DFT-HSE06 gives ScMo5 in C2/m (at 6 GPa) a N(E) within ~0.2 eV of EF of 0.532 states/eV per atom.

DFT-r2SCAN predicts that rhombohedral Li3VS3Se in R3m has a formation energy of -1.24 eV/atom.

DFT-r2SCAN predicts that La3In2Ga in P-3m1 (+1.5% uniaxial strain along [11-20]) has a volume per atom of 29.8 Å³/atom.

PET-OMat-S (machine-learned potential) predicts that tetragonal HfRh2Cu in P4/mmm has a bulk modulus B of 185 GPa.

DFT-PBEsol gives MnFeAl2 in P4/mmm (+1% biaxial strain in the (100) plane) a N(E) within ~0.2 eV of EF of 0.832 states/eV per atom, a Fermi-surface average of vF of 2.554 10⁵ m/s, a spin polarisation in the vicinity of the Fermi level of -56.97 %, a maximum site-projected spin moment of 2.213 μ_B, a total energy per atom referenced to zero strain of 2.265 meV atom⁻¹ and an average in-plane normal stress (+ tensile, − compressive) of 2.790 GPa.

DFT-HSE06 predicts that tetragonal Ti2VSi2 in P4/mbm (ε_[110] = -1%, uniaxial) has a volume per atom of 14.2 Å³/atom.

RPA@r2SCAN predicts that L12 titanium trialuminide in Pm-3m has a formation energy of -0.37 eV/atom. In experiments on TiAl3 (I4/mmm), the formation enthalpy is -34 kcal/mol.

DFT (LDA) gives cubic HfZrMoRh in F-43m a formation energy of -0.50 eV/atom.

PET-MAD-S 1.6 (machine-learned potential) predicts that orthorhombic InGaSb2 in Pmn21 has a volume per atom of 31.9 Å³/atom.

DFT-PBEsol predicts that Hf2ZrAgN in P4/mmm has a ρλ perpendicular to the c-axis of 14.84 10⁻¹⁶ Ω m², a c-axis resistivity scaling figure of merit (ρ0λ) of 13.40 10⁻¹⁶ Ω m², a Hill-averaged Poisson ratio of 0.271, a longitudinal sound speed in the polycrystalline material of 5.086 km s⁻¹, an isotropic aggregate VS of 2.851 km s⁻¹ and a θD from elastic constants of 367.7 K.

PET-OMat-S (machine-learned potential) gives tetragonal CoCu8 in I4/mmm (remark: without LO-TO splitting) a highest-frequency Γ mode without LO–TO splitting of 229 cm-1.

SCAN+rVV10 gives tetragonal Ba4H4ICl3 in I4mm a volume per atom of 24.4 Å³/atom.